Task: estimate the r2SCAN result for orthorhombic Zr4ZnGa3 in Pmm2.
Answer: average Bader volume per Zr atom 16.6 Å³, average Bader volume per Zn atom 20.8 Å³ and average Bader volume per Ga atom 22.2 Å³

Task: estimate the r2SCAN result for orthorhombic Cu6Zn5In in Cmmm.
Answer: average Bader volume per Cu atom 13.0 Å³, average Bader volume per Zn atom 12.5 Å³ and average Bader volume per In atom 16.7 Å³

Task: estimate the r2SCAN result for orthorhombic GdPd in Cmcm.
Answer: average Bader volume per Gd atom 18.7 Å³ and average Bader volume per Pd atom 27.0 Å³

Task: estimate the r2SCAN result for Fe2Al in I41/amd.
Answer: average Bader volume per Fe atom 14.4 Å³ and average Bader volume per Al atom 8.5 Å³

Task: estimate the r2SCAN result for monoclinic Ba2Sr8Zn in C2/m.
Answer: average Bader volume per Ba atom 50.5 Å³, average Bader volume per Sr atom 52.6 Å³ and average Bader volume per Zn atom 67.5 Å³

Task: estimate the r2SCAN result for SrCa8Ag6 in R-3.
Answer: average Bader volume per Sr atom 22.9 Å³, average Bader volume per Ca atom 18.4 Å³ and average Bader volume per Ag atom 47.7 Å³

Q: What does r2SCAN give for BaMg6Au3 in P21/m?
A: The average Bader volume per Ba atom is 30.2 Å³, the average Bader volume per Mg atom is 9.9 Å³ and the average Bader volume per Au atom is 48.4 Å³.

Q: What does r2SCAN give for NbNiRh in Amm2?
A: The average Bader volume per Nb atom is 12.8 Å³, the average Bader volume per Ni atom is 12.6 Å³ and the average Bader volume per Rh atom is 16.7 Å³.

Q: What does r2SCAN give for orthorhombic URuH5 in Immm?
A: The average Bader volume per U atom is 18.6 Å³, the average Bader volume per Ru atom is 15.9 Å³ and the average Bader volume per H atom is 5.3 Å³.

Task: estimate the r2SCAN result for monoclinic AgSeS in P2/m.
Answer: average Bader volume per Ag atom 18.2 Å³, average Bader volume per Se atom 25.0 Å³ and average Bader volume per S atom 22.6 Å³

Q: What does r2SCAN give for orthorhombic ZrRuAs in Pnma?
A: The average Bader volume per Zr atom is 13.8 Å³, the average Bader volume per Ru atom is 17.9 Å³ and the average Bader volume per As atom is 17.8 Å³.

Task: estimate the r2SCAN result for monoclinic Pb5MgTi2Nb2O15 in Cm.
Answer: average Bader volume per Pb atom 19.8 Å³, average Bader volume per Mg atom 4.7 Å³, average Bader volume per Ti atom 7.1 Å³, average Bader volume per Nb atom 9.0 Å³ and average Bader volume per O atom 12.9 Å³

Q: What does r2SCAN give for orthorhombic Sc2AuN in Cmcm?
A: The average Bader volume per Sc atom is 10.4 Å³, the average Bader volume per Au atom is 26.4 Å³ and the average Bader volume per N atom is 14.8 Å³.

Task: estimate the r2SCAN result for VNi12Cu3 in P4/mmm.
Answer: average Bader volume per V atom 8.9 Å³, average Bader volume per Ni atom 10.9 Å³ and average Bader volume per Cu atom 10.5 Å³

Task: estimate the r2SCAN+rVV10 result for TlLaP2Se6 in P21/c.
Answer: average Bader volume per Tl atom 30.3 Å³, average Bader volume per La atom 22.0 Å³, average Bader volume per P atom 14.6 Å³ and average Bader volume per Se atom 31.1 Å³

Q: What does r2SCAN+rVV10 give for tetragonal Y8GeSb5 in I-4?
A: The average Bader volume per Y atom is 17.9 Å³, the average Bader volume per Ge atom is 36.0 Å³ and the average Bader volume per Sb atom is 40.4 Å³.

Q: What does r2SCAN give for orthorhombic YAuGa in Pnma?
A: The average Bader volume per Y atom is 15.6 Å³, the average Bader volume per Au atom is 27.9 Å³ and the average Bader volume per Ga atom is 18.2 Å³.

Task: estimate the r2SCAN+rVV10 result for tetragonal YOAt in P4/nmm.
Answer: average Bader volume per Y atom 14.0 Å³, average Bader volume per O atom 13.3 Å³ and average Bader volume per At atom 47.2 Å³

Task: estimate the r2SCAN+rVV10 result for monoclinic MgN2I2 in C2/m.
Answer: average Bader volume per Mg atom 6.5 Å³, average Bader volume per N atom 19.7 Å³ and average Bader volume per I atom 48.9 Å³

Task: estimate the r2SCAN result for ZrZn12 in I4/mmm.
Answer: average Bader volume per Zr atom 16.6 Å³ and average Bader volume per Zn atom 14.4 Å³

Q: What does r2SCAN give for orthorhombic YbAuSn in Imm2?
A: The average Bader volume per Yb atom is 16.8 Å³, the average Bader volume per Au atom is 28.1 Å³ and the average Bader volume per Sn atom is 25.4 Å³.

Q: What does r2SCAN give for cubic WFe4Rh in F-43m?
A: The average Bader volume per W atom is 15.6 Å³, the average Bader volume per Fe atom is 10.7 Å³ and the average Bader volume per Rh atom is 16.3 Å³.

Q: What does r2SCAN+rVV10 give for rhombohedral Cs12PaO7 in R-3?
A: The average Bader volume per Cs atom is 60.5 Å³, the average Bader volume per Pa atom is 16.0 Å³ and the average Bader volume per O atom is 18.9 Å³.

Q: What does r2SCAN give for orthorhombic CaSc3S4 in Cmmm?
A: The average Bader volume per Ca atom is 12.1 Å³, the average Bader volume per Sc atom is 11.1 Å³ and the average Bader volume per S atom is 26.2 Å³.

Q: What does r2SCAN+rVV10 give for orthorhombic CaAgIn2Br5 in Cmc21?
A: The average Bader volume per Ag atom is 22.6 Å³, the average Bader volume per Ca atom is 13.8 Å³, the average Bader volume per In atom is 30.0 Å³ and the average Bader volume per Br atom is 35.9 Å³.

Q: What does r2SCAN give for monoclinic Bi2(SO4)3 in C2/c?
A: The average Bader volume per Bi atom is 18.6 Å³, the average Bader volume per S atom is 3.5 Å³ and the average Bader volume per O atom is 17.0 Å³.

Task: estimate the r2SCAN result for orthorhombic La3Sc2Zn3 in Immm.
Answer: average Bader volume per La atom 26.6 Å³, average Bader volume per Sc atom 20.3 Å³ and average Bader volume per Zn atom 28.8 Å³

Task: estimate the r2SCAN result for trigonal KTlTiF6 in P312.
Answer: average Bader volume per K atom 19.8 Å³, average Bader volume per Tl atom 33.4 Å³, average Bader volume per Ti atom 6.5 Å³ and average Bader volume per F atom 17.1 Å³

Q: What does r2SCAN+rVV10 give for monoclinic GdNpCl6 in C2?
A: The average Bader volume per Gd atom is 16.2 Å³, the average Bader volume per Np atom is 21.0 Å³ and the average Bader volume per Cl atom is 34.3 Å³.

Q: What does r2SCAN+U give for orthorhombic Ba2U2O7 in Imma?
A: The average Bader volume per Ba atom is 24.8 Å³, the average Bader volume per U atom is 15.7 Å³ and the average Bader volume per O atom is 15.7 Å³.

Task: estimate the r2SCAN result for tetragonal SrRh2Ga2 in I4/mmm.
Answer: average Bader volume per Sr atom 18.2 Å³, average Bader volume per Rh atom 21.6 Å³ and average Bader volume per Ga atom 17.4 Å³

Task: estimate the r2SCAN+rVV10 result for monoclinic NiS2 in P21/c.
Answer: average Bader volume per Ni atom 11.5 Å³ and average Bader volume per S atom 18.9 Å³